DFT results

We ran hybrid DFT (HSE06) on ScWO4 in Cmmm (remark: doubtful: it includes the strain energy of another functional's geometry) and found that its ΔH_f is -2.67 eV atom⁻¹.
When H substituting for N in Ti7GaN2 in Fm-3m (1 in 8) is calculated with r2SCAN+D3(BJ)-ATM (remark: doubtful: the average over energy may be far from the value at the Fermi level itself, and can even change the other way), the average DOS within approximately ±0.4 eV of the Fermi level is 0.820 states/eV per atom.